Calculated properties

We ran LDA on Ba2Se3 [P-1] and found that its calculated VBM–CBM gap is 1.14 eV.